Simulation summary

α-GaN, Si substituting for Ga next to Ca substituting for Ga (Si_{Ga}–Ca_{Ga}), charge 0, C1 symmetry, local vibrational mode: the 7th highest of 9, in a phonon gap | r2SCAN | fraction of the mode's kinetic energy on one N atom 1.78 Å from the defect Si atom 0.03 | inclination to the c axis of the motion of the silicon atom in the defect 73 °